DFT results

Formula  System  Theory  Remark  Momentum-transfer cross section (at 100 eV) [Å²]  Momentum-transfer cross section (at 300 eV) [Å²]  Momentum-transfer cross section (at 1000 eV) [Å²]  Momentum-transfer cross section (at 3000 eV) [Å²]
Cl–K pair (neutral atoms, isolated)  lowest electronic state found, classical scattering by the repulsive part of the potential, by centre-of-mass energy  scalar-relativistic MP2  not checked against measurements  3.53  2.01  0.884  0.382
P–Sc pair (neutral atoms, isolated)  lowest electronic state found, classical scattering by the repulsive part of the potential, by centre-of-mass energy  scalar-relativistic ωB97M-V  not checked against measurements  3.26  1.91  0.840  0.369